{"formula": "rhombohedral GdNi3(0001) slab", "sg": "R-3m", "xc": "DFT (r2SCAN)", "surface energy [J/m2]": 1.55}